Calculated properties

rutile SnO2 (P42/mnm), N on O's site next to Zn on Sn's site, charge 0, spin 1/2, about C1 symmetry, nucleus: N with 1 O at 1.34 Å and 2 Sn at 2.16 to 2.17 Å, part of the defect and with the most spin | r2SCAN on HSE06 geometries | net spin on the atom (in its Voronoi cell): 0.674 electrons